Within PBEsol, Ge₂SnN₄ in R3m, rhombohedral is found to have an elastic Debye temperature of 633.2 K. Y substituting for Zr in ZrTiC2 in R-3m (1 in 7) was studied in PBE, where its substitution energy equals 2.0 eV. Within LDA, a Pb atom occupying an Al lattice site (Pb_Al) in LiAlS₂ (lithium aluminum disulfide) in P3m1, trigonal (1 in 9) (remark: doubtful: it includes the strain energy of another functional's geometry) is found to have a substitution energy of 2.3 eV. A N atom occupying an O lattice site (N_O) (site 1 of 4) in GeSiO₄ in P2₁, monoclinic (1 in 16) was studied in LDA, where its theoretical widest gap near the Fermi level equals 2.828 eV and its theoretical gap between filled and empty levels equals 0.560 eV. A sheet of Sn2Ge2S4Te3Se was studied in HSE06 (remark: doubtful: this k-mesh is coarse for a metal), where its work function equals 5.3 eV. A (010)-oriented surface of GaIn₂Sb₃ in Imm2, orthorhombic (20.3 Å film) was studied in HSE03, where its electron affinity equals 4.0 eV. Within MACE-MPA-0 (machine-learned potential), an Al atom occupying a Si lattice site (Al_Si) in Mg₂GeSiN₄ in P2₁, monoclinic (1 in 4) is found to have a substitution energy of 1.2 eV. Within LDA, a (010)-oriented surface of CuCoGeSi in Pmn2₁, orthorhombic (11.3 Å film) is found to have a work function of 5.0 eV.